PBEsol predicts that C1 Ge3 [P3m1, #156] has an atomic volume of 17.0 A^3/atom.
PBE predicts that F6 Li1 Pt1 [R3̄, #148] (under uniaxial strain of +1% in the [0001] direction) has an atomic volume of 13.3 A^3/atom.